PET-OMAD-S (machine-learned potential) run on SnTi2PbO6 (P4mm), -1.5% isotropic strain within the (110) plane finished: mean atomic volume = 13 Å^3/atom
PET-MAD-S 1.6 (machine-learned potential) run on Nb6Zr2C3N5 (P3m1), -3% isotropic strain within the (0001) plane finished: strain energy E_s = 25.41 meV atom⁻¹, mean biaxial stress (tension positive) = -11.01 GPa